Simulation summary

[PET-MAD-S 1.6 (machine-learned potential)] As2Se3, freestanding sheet, uniaxial ε = -1.6% along the shortest lattice translation (remark: doubtful: it relaxed to a cell whose proportions differ from the given one's by over 8%): lowest optical phonon frequency at Γ (imaginary shown as negative) = 22.81 cm^-1
[DFT (PBEsol)] WReS4, sheet, +2% uniaxial strain along a shortest lattice vector: N(E) within ~0.2 eV of E_F = 0.566 states/eV per atom, E(ε) − E(0) = 3.020 meV/atom, uniaxial membrane stress (negative in compression) = 1.479 N/m